Calculated properties

aluminum monoselenide [#160] by diffusion Monte Carlo on cohesion (with LDA's fixed nodes, against r²SCAN+rVV10) → DMC correction to E_coh -0.12 eV/atom
farringtonite Mg3(PO4)2 [P21/c] by diffusion Monte Carlo on cohesion (with LDA's fixed nodes, against r²SCAN) → DMC correction to E_coh -0.03 eV/atom
sulfur [#148] by diffusion Monte Carlo on cohesion (with LDA's fixed nodes, against r²SCAN+rVV10) → DMC correction to E_coh -0.24 eV/atom
ZrSe2Cl2 [#12] by diffusion Monte Carlo on cohesion (with LDA's fixed nodes, against r²SCAN+rVV10) → DMC correction to E_coh -0.15 eV/atom
LiC3O3N3H3Cl [#160] by diffusion Monte Carlo on cohesion (with LDA's fixed nodes, against r²SCAN) → DMC correction to E_coh -0.02 eV/atom
orthorhombic antimony triselenide [#62] by diffusion Monte Carlo on cohesion (with LDA's fixed nodes, against r²SCAN+rVV10) → DMC correction to E_coh -0.21 eV/atom
CsSi2O5H [#12] by diffusion Monte Carlo on cohesion (with LDA's fixed nodes, against r²SCAN) → DMC correction to E_coh 0.02 eV/atom
ordered MgSiAs1.5P0.5 [#5] by diffusion Monte Carlo on cohesion (with LDA's fixed nodes, against r²SCAN) → DMC correction to E_coh -0.05 eV/atom
(C5H9N2)(HF2) [P21/m] by diffusion Monte Carlo on cohesion (with LDA's fixed nodes, against r²SCAN+rVV10) → DMC correction to E_coh -0.01 eV/atom
As2Te2Se [#166] by diffusion Monte Carlo on cohesion (with LDA's fixed nodes, against r²SCAN) → DMC correction to E_coh 0.02 eV/atom
zirconium nitride fluoride [#14] by diffusion Monte Carlo on cohesion (with LDA's fixed nodes, against r²SCAN) → DMC correction to E_coh 0.11 eV/atom
Ca2Al2O5 [Ima2] by diffusion Monte Carlo on cohesion (with LDA's fixed nodes, against r²SCAN+rVV10) → DMC correction to E_coh -0.22 eV/atom
Mg3N2 [Ia-3] by diffusion Monte Carlo on cohesion (with LDA's fixed nodes, against r²SCAN) → DMC correction to E_coh -0.09 eV/atom
SrBaSiO4 [#164] by diffusion Monte Carlo on cohesion (with LDA's fixed nodes, against r²SCAN) → DMC correction to E_coh -0.06 eV/atom
MgTe [Fm-3m] by diffusion Monte Carlo on cohesion (with LDA's fixed nodes, against r²SCAN+rVV10) → DMC correction to E_coh -0.15 eV/atom
cubic tetraarsenic hexoxide by diffusion Monte Carlo on cohesion (with LDA's fixed nodes, against r²SCAN) → DMC correction to E_coh -0.01 eV/atom
Al4SiO8 [C2/m] by diffusion Monte Carlo on cohesion (with LDA's fixed nodes, against r²SCAN) → DMC correction to E_coh 0.04 eV/atom
cryolite-type sodium yttrium chloride by diffusion Monte Carlo on cohesion (with LDA's fixed nodes, against r²SCAN) → DMC correction to E_coh 0.04 eV/atom
BaB2S4 [#9] by diffusion Monte Carlo on cohesion (with LDA's fixed nodes, against r²SCAN+rVV10) → DMC correction to E_coh -0.23 eV/atom
zinc-blende AlP [F-43m] by diffusion Monte Carlo on cohesion (with LDA's fixed nodes, against r²SCAN) → DMC correction to E_coh 0.00 eV/atom
Mg2SeS [P-4m2] by diffusion Monte Carlo on cohesion (with LDA's fixed nodes, against r²SCAN) → DMC correction to E_coh -0.05 eV/atom
barite-type CaSO4 [Pnma] by diffusion Monte Carlo on cohesion (with LDA's fixed nodes, against r²SCAN) → DMC correction to E_coh -0.09 eV/atom
α-TeO2 [P41212] by diffusion Monte Carlo on cohesion (with LDA's fixed nodes, against r²SCAN) → DMC correction to E_coh -0.22 eV/atom
NaBaAs [P-62m] by diffusion Monte Carlo on cohesion (with LDA's fixed nodes, against r²SCAN) → DMC correction to E_coh -0.02 eV/atom